Simulation summary

Within r2SCAN+rVV10, Zn3Sb2As4 (space group P2_1/c, no. 14) is found to have a mean atomic volume of 25.4 Å³ per atom.